DFT results

[r2SCAN] AlGa2InSb4 (Amm2): theoretical density = 5.221 g/cm^3, average nearest-neighbor distance = 2.682 Å, cell length a = 4.418 Å, unit-cell edge length b = 8.835 Å, lattice parameter c = 12.52 Å, mean distance d_avg of the 4 nearest atoms from the Sb site = 2.708 Å
[r2SCAN] LiSrAs (P63/mmc): theoretical density = 3.949 g/cm^3, average nearest-neighbor distance = 2.826 Å, cell length a = 4.485 Å, lattice parameter c = 8.181 Å, mean distance d_avg of the 3 nearest atoms from the Li site = 2.590 Å
[HSE06] Na2TeO4 (I4/mmm): theoretical density = 4.378 g/cm^3, average nearest-neighbor distance = 1.987 Å, cell length a = 3.864 Å, lattice parameter c = 12.07 Å, mean distance d_avg of the 9 nearest atoms from the Na site = 2.682 Å [observed: Na2TeO4 (orthorhombic, Pbcn): density 4.28 g/cm³ (measured density)]
[r2SCAN] Ni2Nb2Y (I4/mmm): theoretical density = 7.303 g/cm^3, average nearest-neighbor distance = 2.560 Å, cell length a = 3.994 Å, lattice parameter c = 11.18 Å, mean distance d_avg of the 4 nearest atoms from the Nb site = 2.592 Å
[r2SCAN] Cu3WMo2Ti3Hf3 (Imm2): theoretical density = 10.64 g/cm^3, average nearest-neighbor distance = 2.753 Å, cell length a = 4.508 Å, unit-cell edge length b = 13.53 Å, lattice parameter c = 6.374 Å, average distance between Mo and its 8 nearest neighbours = 2.759 Å
[r2SCAN+D3(BJ)] wurtzite HgS: theoretical density = 7.491 g/cm^3, average nearest-neighbor distance = 2.556 Å, cell length a = 4.178 Å, lattice parameter c = 6.822 Å, minimum nearest-neighbour distance for Hg = 2.556 Å [observed: HgS (alpha, P3121): density 8.1 g/cm³ (298 K)]
[PBEsol] Au2Ga2SeTe3 (C2): theoretical density = 7.347 g/cm^3, average nearest-neighbor distance = 2.567 Å, cell length a = 13.42 Å, unit-cell edge length b = 6.127 Å, lattice parameter c = 6.112 Å, interaxial angle β in the conventional cell = 116.5 degrees
[r2SCAN] TiCuAl2 (P4/mmm): theoretical density = 4.754 g/cm^3, average nearest-neighbor distance = 2.714 Å, cell length a = 3.924 Å, lattice parameter c = 3.751 Å, mean distance d_avg of the 12 nearest atoms from the Ti site = 2.735 Å
[r2SCAN] AgK3Rb2O2Te (Pmm2): theoretical density = 3.243 g/cm^3, average nearest-neighbor distance = 2.596 Å, cell length a = 5.374 Å, unit-cell edge length b = 5.523 Å, lattice parameter c = 9.588 Å, average distance between Rb and its 2 nearest neighbours = 2.781 Å
[r2SCAN] Pt4Se3S (I-42m): theoretical density = 10.43 g/cm^3, average nearest-neighbor distance = 2.385 Å, cell length a = 5.127 Å, lattice parameter c = 12.72 Å, average distance between S and its 4 nearest neighbours = 2.361 Å, average distance between Se and its 4 nearest neighbours = 2.428 Å
[r2SCAN] In3AlZn2Ta6 (I4mm): theoretical density = 12.45 g/cm^3, average nearest-neighbor distance = 2.836 Å, cell length a = 4.091 Å, lattice parameter c = 25.32 Å, mean distance d_avg of the 12 nearest atoms from the Ta site = 2.925 Å
[r2SCAN] SnZnAg2Ba (Imm2): theoretical density = 7.170 g/cm^3, average nearest-neighbor distance = 2.860 Å, cell length a = 4.656 Å, unit-cell edge length b = 4.734 Å, lattice parameter c = 11.29 Å, mean distance d_avg of the 5 nearest atoms from the Zn site = 2.712 Å
[r2SCAN] Al4Cu2PtIr (Cmm2): theoretical density = 9.537 g/cm^3, average nearest-neighbor distance = 2.565 Å, cell length a = 5.242 Å, unit-cell edge length b = 7.868 Å, lattice parameter c = 5.255 Å, mean distance d_avg of the 14 nearest atoms from the Pt site = 2.794 Å
[r2SCAN] TaNb3Ga4 (Cm): theoretical density = 9.351 g/cm^3, average nearest-neighbor distance = 2.533 Å, cell length a = 7.074 Å, unit-cell edge length b = 7.477 Å, lattice parameter c = 5.265 Å, interaxial angle β in the conventional cell = 109.6 degrees
[PBEsol] Pd5FeV2 (I4/mmm): theoretical density = 10.37 g/cm^3, average nearest-neighbor distance = 2.655 Å, cell length a = 3.800 Å, lattice parameter c = 15.30 Å, mean distance d_avg of the 12 nearest atoms from the V site = 2.663 Å
[r2SCAN+rVV10] Mn2SnS6 (P-3m1): theoretical density = 3.894 g/cm^3, average nearest-neighbor distance = 2.423 Å, cell length a = 3.486 Å, lattice parameter c = 17.05 Å, mean distance d_avg of the 6 nearest atoms from the Sn site = 2.526 Å
[PBEsol] vacancy-ordered double perovskite PtRb2Br6: theoretical density = 5.040 g/cm^3, average nearest-neighbor distance = 2.739 Å, cell length a = 10.37 Å, average distance from the Br site to its first coordination shell = 2.474 Å [observed: a = 10.41 Å (K2PtCl6 type, cubic, X-ray powder diffraction)]
[r2SCAN] Hg6MgSe5Te2 (R3m): theoretical density = 7.216 g/cm^3, average nearest-neighbor distance = 2.689 Å, cell length a = 4.443 Å, lattice parameter c = 75.84 Å, mean distance d_avg of the 4 nearest atoms from the Hg site = 2.720 Å
[r2SCAN] BaO (P63/mmc), wurtzite starting geometry: theoretical density = 5.118 g/cm^3, average nearest-neighbor distance = 2.620 Å, cell length a = 4.539 Å, lattice parameter c = 5.577 Å, minimum nearest-neighbour distance for Ba = 2.620 Å [observed: BaO (rock salt, Fm-3m): density 6.001 g/cm³ (296 K, X-ray density)]
[r2SCAN] HfNbPd4 (Pmmm): theoretical density = 11.80 g/cm^3, average nearest-neighbor distance = 2.757 Å, cell length a = 3.372 Å, unit-cell edge length b = 3.395 Å, lattice parameter c = 8.570 Å, mean distance d_avg of the 12 nearest atoms from the Hf site = 2.905 Å
[r2SCAN] Nb2WTaP4 (Fmm2): theoretical density = 9.023 g/cm^3, average nearest-neighbor distance = 2.499 Å, cell length a = 6.551 Å, unit-cell edge length b = 6.608 Å, lattice parameter c = 11.47 Å, mean distance d_avg of the 6 nearest atoms from the Nb site = 2.525 Å
[HSE06+D3] ScAgTe2 (R3m): theoretical density = 5.902 g/cm^3, average nearest-neighbor distance = 2.781 Å, cell length a = 4.220 Å, lattice parameter c = 22.33 Å, minimum nearest-neighbour distance for Ag = 2.692 Å
[r2SCAN] YInCu (I4mm): theoretical density = 7.041 g/cm^3, average nearest-neighbor distance = 2.857 Å, cell length a = 3.338 Å, lattice parameter c = 11.32 Å, mean distance d_avg of the 14 nearest atoms from the In site = 3.235 Å
[r2SCAN] PdCaP (P63/mmc): theoretical density = 4.936 g/cm^3, average nearest-neighbor distance = 2.610 Å, cell length a = 4.061 Å, lattice parameter c = 8.362 Å, mean distance d_avg of the 3 nearest atoms from the Pd site = 2.344 Å